Calculated properties

At the HSE06 level, Si5O25As6 [R-3, #148] shows a computed minimum direct band gap of 5.81 eV. According to r2SCAN, iron cobalt nitride (Fe7CoN2) [Fm-3m, #225] has a ΔEf of -0.05 eV atom⁻¹. At the r2SCAN+U level, the (40-41) surface plane of strontium calcium nitride (Sr3Ca9N8) [R-3, #148] shows an ionisation energy of 2.23 eV. According to r2SCAN, intermetallic FeGa5 [I4/mcm, #140] has a shear modulus G of 43 GPa and a Young's modulus of 110 GPa. At the r2SCAN+rVV10 level, the (001) surface plane of CdPtO4H2 [P2_1/c, #14] shows an ionisation energy of 6.00 eV. At the HSE06 level, Sn2TeI2 [R-3m, #166] shows a computed bandgap energy of 1.26 eV. At the r2SCAN+rVV10 level, the (210) surface plane of SnGe4Si [P4_2/n, #86] shows a surface formation energy of 0.97 J/m^2. At the r2SCAN level, the (10-13) surface plane of intermetallic HfRuIrIn [P6_3mc, #186] shows a surface formation energy of 1.54 J/m^2. At the HSE06 level, Mn2HfO7 [Pa-3] shows a computed minimum direct band gap of 2.65 eV. At the r2SCAN level, the (101) surface plane of Cs8N21OH [Pmm2, #25] shows a surface formation energy of 0.13 J/m^2. According to r2SCAN, lithium tantalum selenide (Li2Ta7Se12) [P-31m, #162] has a computed bandgap energy of 0.00 eV. According to r2SCAN, Hf3ZrO8 [C2/c] has a ΔEf of -3.75 eV atom⁻¹.